the gas-phase reaction V(OtBu)4 + NH3 → V(NH2)(OtBu)3 + tBuOH was studied in ωB97M(2)//PBE0-D3(BJ) (remark: not checked against measurements), where its reaction enthalpy at 298 K equals 65.0 kJ/mol.
the gas-phase silylation Ir(MeCp)(cod) + SiH4 → Ir(SiH3)(cod) + MeCpH (MeCpH: 1-methylcyclopentadiene, cod: 1,5-cyclooctadiene) was studied in ωB97M-V//ωB97X-D3(BJ) (remark: not checked against measurements), where its enthalpy of reaction at 298 K equals 209.3 kJ/mol, its reaction Gibbs energy Δ_rG at 100 °C and 1 bar equals 185.2 kJ/mol, its reaction Gibbs energy Δ_rG at 200 °C and 1 bar equals 178.5 kJ/mol, its reaction Gibbs energy Δ_rG at 300 °C and 1 bar equals 171.9 kJ/mol and its reaction Gibbs energy Δ_rG at 400 °C and 1 bar equals 165.2 kJ/mol.
the gas-phase reaction ZrBr4 → ZrBr3 + Br was studied in r2SCAN+rVV10//PBE0-D3(BJ) (remark: not checked against measurements), where its reaction enthalpy at 298 K equals 416.0 kJ/mol.
the gas-phase reaction SeH(tBu) → Se + isobutane was studied in ωB97M-V//PBE0-D3(BJ) (remark: not checked against measurements), where its reaction enthalpy at 298 K equals 157.0 kJ/mol, its reaction free energy at 298 K and 1 bar equals 121 kJ/mol, its reaction free energy at 500 K and 1 bar equals 98 kJ/mol and its reaction free energy at 700 K and 1 bar equals 75 kJ/mol.
the gas-phase reaction Al(CH3CH(CH2)CH3)Br2 → Al(CH3CHCH2)Br2 + CH3 was studied in PBE0-D3(BJ) (remark: not checked against measurements), where its reaction enthalpy at 298 K equals 315.1 kJ/mol and its Δ_rS(298 K, 1 bar) equals 169 J/(mol K).
Within PBE0-D3(BJ), the gas-phase reaction B(OMe)3 + HF → BF(OMe)2 + MeOH (remark: not checked against measurements) is found to have a reaction enthalpy at 298 K of -11.9 kJ/mol and an entropy change of the reaction at 298 K and 1 bar of 38 J/(mol K).
Within ωB97M-V//PBE0-D3(BJ), the gas-phase reaction MoO2F → MoOF + O (remark: not checked against measurements) is found to have a reaction enthalpy at 298 K of 594.0 kJ/mol.
the gas-phase silylation IrCp(CO)2 + SiH4 → Ir(SiH3)(CO)2 + CpH was studied in ωB97M-V//ωB97X-D3(BJ) (remark: not checked against measurements), where its enthalpy of reaction at 298 K equals 151.3 kJ/mol, its reaction Gibbs energy Δ_rG at 100 °C and 1 bar equals 134.0 kJ/mol, its reaction Gibbs energy Δ_rG at 200 °C and 1 bar equals 129.4 kJ/mol, its reaction Gibbs energy Δ_rG at 300 °C and 1 bar equals 124.9 kJ/mol and its reaction Gibbs energy Δ_rG at 400 °C and 1 bar equals 120.5 kJ/mol.